pyrite-type O2Pb, substitutional magnesium on the lead site, 25% Mg doping by DFT (PBEsol) → total magnetization of the cell 2 μB, max. atomic spin moment ms 0.321 μB
zinc-blende InN, substitutional nickel on the indium site, 3.7% Ni doping by DFT-LDA (remark: doubtful: the moment doesn't fit the electron count, so bands are partly filled on this k-mesh) → total magnetization of the cell 2.75 μB, max. atomic spin moment ms 1.531 μB
Fe2NiPt (I4/mmm, no. 139), substitutional ruthenium on the iron site, 1 out of 16 by DFT (PBEsol) (remark: doubtful) → total magnetization of the cell 48.88 μB
Mg6NiO8 (Fm-3m, no. 225), neutral oxygen-site vacancy (6-fold site), calculated in a cell of 60 atoms by optB86b-vdW+U → total magnetization of the cell 1.999 μB, max. atomic spin moment ms 0.866 μB
F6LaNaSr (P3, no. 143), neutral fluorine-site vacancy (next to 8 F, 2 La, 1 Na and 1 Sr), calculated in a cell of 27 atoms by PBEsol+D3(BJ) → total magnetization of the cell 1 μB, max. atomic spin moment ms 0.194 μB
InSiTe3 (P-31m, no. 162), substitutional thallium on the silicon site, 25% Tl doping by r2SCANh (remark: doubtful: a missing or small moment may come from starting with too little spin, or none) → total magnetization of the cell 0.000 μB, max. atomic spin moment ms 0.000 μB
Ca5S6Sr (C2/m, no. 12), substitutional phosphorus on the sulfur site (site 2 of 2), 1 out of 24 by DFT (PBEsol) → total magnetization of the cell 1 μB
AsBiIn2 (I-42d, no. 122), substitutional cadmium on the indium site, 1 out of 16 by WC (remark: doubtful) → total magnetization of the cell 0.000 μB, max. atomic spin moment ms 0.000 μB